We ran DFT-PBEsol on Ni4GeSi3 (space group Pm) and found that its volume is 12.3 A^3/atom. We ran DFT-PBEsol on Pt2P (space group Fm-3m) and found that its volume is 15.4 A^3/atom. When Ir2ZnSi2 (space group P-3m1) is calculated with DFT-PBE, the volume is 15.2 A^3/atom. We ran DFT-PBEsol on Ti2Ag (space group I4/mmm) (at 1.5 GPa) and found that its volume is 16.4 A^3/atom.